Simulation summary

formula & system & functional & remark & site-projected magnetic moment of the Br (atomic spheres) at 23.08 fs [μB] & site-projected magnetic moment of the Br (atomic spheres) at 43.15 fs [μB] & site-projected magnetic moment of the Br (atomic spheres) at 69.83 fs [μB] & site-projected magnetic moment of the Br (atomic spheres) at 100.22 fs [μB] & site-projected magnetic moment of the Br (atomic spheres) at 128.87 fs [μB] & site-projected magnetic moment of the Br (atomic spheres) at 164.87 fs [μB] \\
\hline
initially clean Mo(110) with 10.7 Br atoms added per nm² & recoil ejection of Br from the surface, PKA: outermost Br with 1 Br–Mo bond to the surface, E_PKA = 2.502 eV, direction: outward normal, cell: 0.84 nm², temperature: 0 K, one trajectory & r2SCAN molecular dynamics & the fragment may still share charge with the slab where its flight was stopped & 0.00 & 0.00 & 0.00 & 0.00 & 0.00 & 0.31 \\